At the DFT (r2SCAN) level, Zn2Sc3In5Sn2O18 (P3) shows a binding energy of a hydrogen-like donor of 22.5 meV and an orbital radius of a hydrogen-like donor of 21.3 Å.
At the r2SCAN+rVV10 level, AgGaTeSe (I2_12_12_1) shows a binding energy of a hydrogen-like donor of 9.4 meV, an orbital radius of a hydrogen-like donor of 67.1 Å and a static permittivity that screens a point charge of 11.4.
According to r2SCAN+rVV10, Zn5Ga10Se12S8 (I-4) has a binding energy of a hydrogen-like donor of 29.8 meV, an orbital radius of a hydrogen-like donor of 25.5 Å and a static permittivity that screens a point charge of 9.5.